DFT results

ordered Ba<sub>0.5</sub>Sr<sub>0.5</sub>TcO<sub>3</sub> (space group P4/mmm); HSE06; E<sub>form</sub>: -2.27 eV per atom